First-principles data

optB86b-vdW on r2SCAN geometries predicts that Mn solute in niobium silicide NbSi2 (space group P6_222) (element-rich limits at μ_i = μ_i(pure element) or where a vacancy formation energy reaches zero, other compounds neglected) (remark: the same calculation in r2SCAN missed its lab check; this route is in doubt) has an equilibrium activation energy Q for diffusion via Nb vacancies in the Nb-rich limit, measured from its lowest-energy site of 8.91 eV and an activation energy for Nb-vacancy-mediated diffusion at equilibrium under Si-rich conditions, referenced to the most stable site of 6.48 eV.

r²SCAN gives Pd solute in niobium nitride NbN (space group P-6m2) (element-rich limits at μ_i = μ_i(pure element) or where a vacancy formation energy reaches zero, other compounds neglected) (remark: this method missed its lab check) an equilibrium activation energy Q for diffusion via Nb vacancies in the Nb-rich limit, measured from its lowest-energy site of 5.65 eV and an activation energy for Nb-vacancy-mediated diffusion at equilibrium under N-rich conditions, referenced to the most stable site of 3.00 eV.

optB86b-vdW on r2SCAN geometries gives In solute in niobium carbide NbC (space group Fm-3m) (element-rich limits at μ_i = μ_i(pure element) or where a vacancy formation energy reaches zero, other compounds neglected) (remark: the same calculation in r2SCAN missed its lab check; this route is in doubt) an equilibrium activation energy Q for diffusion via Nb vacancies in the Nb-rich limit, measured from its lowest-energy site of 7.42 eV, an activation energy for C-vacancy-mediated diffusion at equilibrium under Nb-rich conditions, referenced to the most stable site of 5.60 eV, an activation energy for Nb-vacancy-mediated diffusion at equilibrium under C-rich conditions, referenced to the most stable site of 7.29 eV and an equilibrium activation energy Q for diffusion via C vacancies in the C-rich limit, measured from its lowest-energy site of 5.97 eV.

optB86b-vdW on r2SCAN geometries gives Ga solute in niobium nitride Nb2N (space group P-31m) (element-rich limits at μ_i = μ_i(pure element) or where a vacancy formation energy reaches zero, other compounds neglected) (remark: the same calculation in r2SCAN missed its lab check) an equilibrium activation energy Q for diffusion via Nb vacancies in the Nb-rich limit, measured from its lowest-energy site of 5.80 eV and an activation energy for Nb-vacancy-mediated diffusion at equilibrium under N-rich conditions, referenced to the most stable site of 4.23 eV.

RPBE on r2SCAN geometries predicts that dissolved Ni in Nb4N3 (space group I4/mmm) (rich limits set by the pure elements or spontaneous vacancies, ignoring other compounds) (remark: the same calculation in r2SCAN missed its lab check; this route is in doubt) has an equilibrium activation energy Q for diffusion via Nb vacancies in the Nb-rich limit, measured from its lowest-energy site of 4.36 eV and an activation energy for Nb-vacancy-mediated diffusion at equilibrium under N-rich conditions, referenced to the most stable site of 2.73 eV.